Calculated properties

Task: estimate the r²SCAN ΔSCF on r²SCAN+rVV10 geometries result for an In atom (in C2H6In; bonded to 2 C, and to 2 O of the surface) of the adsorbed product of the step O-H* + InMe3 → O-InMe2* + CH4 on hydroxylated cubic bixbyite In2O3(111) (3.4 bridging OH/nm²) (surface concentration Γ = 0.56 nm⁻²) (remark: its lab check passed, but had no case like this; its calibration, in a metal, may not carry over; the product may have lower forms).
Answer: In 3d5/2 binding energy (referenced to the vacuum level of the adsorbate-free surface, calibrated to one measured line) 448.76 eV